Calculated properties

## CsInZr$_2$O$_6$ in P-31m, (0001) facet
r2SCAN+rVV10 results
ionisation energy: 4.63 eV

## hexagonal YAlO3 in P63/mmc
r2SCAN+rVV10 results
volumetric mass density: 4.66 g/cm³
atomization energy per atom: 6.90 eV/atom
expt.: YAlO3 (orthorhombic, Pnma): density 5.35 g/cm³ (single crystal, undoped)

## KNi$_2$P$_2$ in I4/mmm
GGA-PBE results
cell volume per atom: 19.0 Å^3/atom

## brucite Mg(OH)$_2$
r2SCAN+U, scaled to measurement results
E$_{em}$(Mn²⁺) from r²SCAN+U: 1.66 eV